Compound	Case	Theory	Remark	Result
reaction WO2Cl2 + CH3C(O)OH → WO2(CH3C(O)O)Cl + HCl in the gas phase	-	ωB97X-D3(BJ)	-	activation entropy at 298 K and 1 bar (from separated reactants, singlet path) -170.6 J/(mol K); zero-point contribution to the activation enthalpy (from separated reactants, singlet path) -6.9 kJ/mol
initially bare Ge(100), with buckled dimers (p(2×2)), after adsorbing 12.5 S per nm²	reaction H2S(g) → S(surface) + H2(g), 1.28 nm² cell	(RPA+rSE)@PBEsol//r2SCAN+rVV10	r2SCAN+rVV10 missed its lab check on metals; a rebuilt layer, which a real surface needn't reach	mean reaction energy (from zero up to this coverage) -0.82 eV